Cr4LaC4 (No. 87) by r2SCAN => formation energy from the elements -0.10 eV per atom
HfCa6S8 (No. 225) by r2SCAN => total magnetic moment per atom 0.00 μ_B/atom
InLi2 (No. 191), elements: metals by r2SCAN => minimum anti-site pair energy 0.48 eV
Re8Al9Ge7 (P4mm) by r2SCAN => modulus of elasticity in shear 152 GPa, Young's modulus E 366 GPa
La2CuNiO6 (C2/m) by r2SCAN => volumetric mass density 7.27 g/cm³, signed distance to the hull of all other phases (positive above) -4 meV/atom, crystal binding energy relative to isolated atoms 5.73 eV per atom, electronic DOS g(EF) 0.15 per eV per atom
SrPdO3 (Pnma) by r2SCAN+rVV10 => V/N 12.3 Å^3/atom
rhombohedral perovskite AlBiO3, ion: O, by: vacancy, directions: 3 by a search for hops corrected in HSE06 (with a learned potential, which alone relaxed some or all structures) (remark: here with no correction for the supercell's size) => HSE06 hybrid-functional 3D percolation barrier for oxygen vacancy hopping 0.29 eV
Co3Mo4 (No. 191) by r2SCAN => modulus of elasticity in shear 94 GPa, Young's modulus E 250 GPa
CoNi3O4 (No. 221), ion: O, by: vacancy, directions: 1 by a search for hops corrected in HSE06 (with a learned potential, which alone relaxed some or all structures) (remark: here with no correction for the supercell's size) => HSE06 migration energy for vacancy-mediated O diffusion along the most favorable pathway 2.24 eV
kesterite copper zinc silicon sulfide (No. 82) by a fit to the RPA's screening (on r2SCAN's bands) => range-separation parameter of the model dielectric function 1.31 Å⁻¹
AlCu3Pd6 (No. 11) by r2SCAN => formation energy from the elements -0.32 eV per atom
SbB4As3O16 (No. 82) by r2SCAN0 => computed bandgap 7.21 eV